{"compound": "ClLiO₂", "system": "Br at the Cl position in a sheet, substitution level 1/8", "method": "MS2", "remark": "doubtful: it includes the strain energy of another functional's geometry", "ΔE_sub [eV]": 0.02}
{"compound": "As₃In₆N₂P", "space_group": "P1", "system": "neutral P-on-N antisite (site 2 of 2), 24-site supercell", "method": "DFT-HSE06", "calculated HOMO-LUMO gap [eV]": 0.110}
{"compound": "CaMg2Ir", "space_group": "Cmcm", "method": "r2SCAN+SOC", "remark": "doubtful: it includes the strain energy of another functional's geometry", "E_form [eV/atom]": -0.35}
{"compound": "PbCl2-type CaF₂", "system": "Ba at the Ca position, 12.5% Ba substitution", "method": "DFT-HSE06", "unit cell dimension a [Å]": 6.108, "unit cell dimension b [Å]": 3.696, "cell length c [Å]": 7.110, "average bond length at the dopant site (7 nearest neighbors) [Å]": 2.592, "ΔV_atom/V_atom [%]": 6.396}
{"compound": "Mg₂P₂Sr (112̄0) surface", "space_group": "P3̄m1", "system": "12.8 Å thick", "method": "DFT (LDA)", "remark": "doubtful: it includes the strain energy of another functional's geometry", "γ_surf [J m⁻²]": 1.00}
{"compound": "C₂MgO₆Sn", "space_group": "R3̄", "method": "DFT-HSE06", "unit cell dimension a [Å]": 4.895, "cell length c [Å]": 16.68}
{"compound": "Y5IrZn4", "space_group": "P4/mmm", "system": "(110) surface, 7.4 Å film", "method": "DFT-HSE06", "DOS within ~0.2 eV of EF [states/eV per atom]": 0.650}
{"compound": "Ba₄O₁₀Ru₃", "space_group": "Cmce", "system": "Bi at the Ru position (site 1 of 2), substitution level 1/6", "method": "HSEsol", "net spin magnetisation per cell [Bohr magnetons]": 9, "highest spin magnetic moment among all atomic sites [Bohr magnetons]": 1.558}